compound; system; theory; remark; ground-state spin multiplicity
gaseous P(tBu)⁻; anion of: (tert-butyl)phosphorus; ωB97M-V//ωB97X-D3(BJ); -; 2
gaseous MoO(Me-amd)2⁻; anion of: bis(N,N'-dimethylacetamidinato)oxomolybdenum; ωB97M-V//ωB97X-D3(BJ); the ion is at best metastable; 2
gaseous Ti(OtBu)2⁻; anion of: bis(tert-butoxo)titanium; ωB97M-V//ωB97X-D3(BJ); -; 2
gaseous TaH; name: tantalum monohydride; ωB97M-V//ωB97X-D3(BJ); a ground state's spin is unsure; 3
gaseous WCl; name: tungsten monochloride; ωB97M-V//ωB97X-D3(BJ); -; 6
gaseous MoBr2(CO)4⁻; anion of: dibromotetracarbonylmolybdenum; ωB97M-V//ωB97X-D3(BJ); -; 2
gaseous Si(NiPr2)⁻; anion of: (diisopropylamido)silicon; ωB97M-V//ωB97X-D3(BJ); "a ground state's spin is unsure; more diffuse functions might bind the anion more"; 3
gaseous IrF2Cl2; name: dichlorodifluoroiridium; ωB97M-V//ωB97X-D3(BJ); -; 4
gaseous Co(dmae)3; dmae: 2-dimethylaminoethoxo; ωB97M-V//PBE0-D3(BJ); a ground state's spin is unsure; 3
gaseous RhClF5; -; ωB97M-V//ωB97X-D3(BJ); -; 4
gaseous RhF4; name: rhodium tetrafluoride; ωB97M-V//ωB97X-D3(BJ); -; 4
gaseous FeCpCl(CO)2⁺; cation of: dicarbonylchloro(cyclopentadienyl)iron; ωB97M-V//ωB97X-D3(BJ); -; 2